Computed values

compound & space group & system & functional & energy relative to the unstrained structure [meV/atom] & half-trace of the in-plane stress tensor (compression negative) [GPa] \\
\hline
ordered Ga$_{0.5}$Al$_{0.5}$N & R3m & under biaxial strain of +1% in the (0001) plane & DFT (PBEsol) & 3.026 & 4.508 \\